Calculated properties

rev-vdW-DF2//r²SCAN+rVV10 run on ZnF2(110) surface with one added formula unit of ZnF2, ligand transfer F* + SiCl4 → Cl* + SiFCl3, which hands Cl to the added Zn atom (originally bonded to 5 F), 1.65 nm² cell (remark: not checked against measurements; the product has a lower form) finished: E_rxn, isolated reactants to isolated products = -0.70 eV, energy to desorb the gaseous product = 0.59 eV